DFT results

## K2NaGaH6 (Fm-3m)
HSE06 results
remark: doubtful: the cell and its end members may not have kept one structure
energy of mixing ΔE_mix (reference states: K3GaH6 and Na3GaH6, both in space group Fm-3m): -68.05 meV/atom

## KNa2GaH6 (Fm-3m)
r²SCAN+D3(BJ) results
remark: doubtful: the cell and its end members may not have kept one structure
energy of mixing ΔE_mix (reference states: K3GaH6 and Na3GaH6, both in space group Fm-3m): 126.5 meV/atom